r²SCAN+rVV10 run on clean MgO(100), surface Mg atom (bonded to 5 O, and to Br of the adsorbate; 0.1 Å above the adsorbate-free surface's top heavy atom) beside reacted HBr (split into Br (on Mg) and H (on O)), coverage 0.71 per nm² (remark: other products may be lower) finished: Mg-O bond length (min) = 2.01 Å, longest Mg–O bond length = 2.33 Å, Mg–Br bond length to the adsorbate = 2.68 Å